TiCdCl6 (space group C2, no. 5), 2D sheet, 1L
functional: LAK
ionization potential (IP): 8.30 eV

aluminium arsenide (AlAs), (110)-oriented slab, thickness ≈ 14 Å, Sb substituted for the outermost As
functional: PBEsol+D3(BJ)
ionization potential (IP): 4.74 eV

(100)-oriented monoclinic aluminum orthoniobate surface (space group C2/m, no. 12), 17.4-Å-thick slab
functional: vdW-DF-cx
ionization potential (IP): 7.61 eV

hafnium trisulphide (HfS3), 2D sheet
functional: rev-vdW-DF2
ionization potential (IP): 6.10 eV